Computed values

C substituting for As in monoclinic As2Se3 (C2/m, monoclinic) (on the 4i site with 3 Se neighbours at a mean 2.47 Å) was studied in DD-RSH-CAM (remark: this method missed its lab check), where its transition level above valence band (+1/-1) equals 0.69 eV and its transition level below conduction band (+1/-1) equals 0.24 eV.